Compound  Space group  Case  Method  Cubic anharmonic force as a percentage of the harmonic force at classical thermal displacements  Four-phonon percentage of the total scattering rate of heat-carrying phonons  100 × κC/(κP + κC)
ZnGa2Te2Se2  P1  at 300 K  r2SCAN+rVV10  18  8  1